inverse spinel FeGa₂O₄ (Imma)
functional: r2SCAN+U
free path beyond which half of the heat is carried at 300 K by the Boltzmann equation in r2SCAN+U: 122.7 nm
share of the heat-carrying phonons' scattering that is by four-phonon collisions at 300 K by the Boltzmann equation in r2SCAN+U: 3.6 %

barium yttrium iron oxide (Ba₆Y₂Fe₄O₁₅) (P2/c)
functional: r2SCAN+U
free path beyond which half of the heat is carried at 300 K by the Boltzmann equation in r2SCAN+U: 21.1 nm
share of the heat-carrying phonons' scattering that is by four-phonon collisions at 300 K by the Boltzmann equation in r2SCAN+U: 12.8 %